Ti at the Σ5 (001) twist boundary in face-centred cubic Cu, one solute per 0.64 nm² of boundary area / DFT-PBEsol (remark: only its sign in r2SCAN was checked against measurements) / Rice-Wang change in the work of separation per solute atom (negative if embrittling) (solute at its most stable site on either fracture surface) 0.18 eV
Cl substituting for Co at the Σ9 (221)[1-10] symmetric tilt grain boundary in fluorite CoSi2, one solute per 1.27 nm² of boundary area / DFT-r2SCAN (remark: not checked against measurements) / Rice-Wang change in the work of separation per solute atom (negative if embrittling) (solute left where the cleavage finds it) -4.33 eV / change in the work of separation per area (solute left where the cleavage finds it) -0.55 J/m² / free-surface segregation energy from a substitutional site in bulk CoSi2 (negative if bound) (solute left where the cleavage finds it) -4.47 eV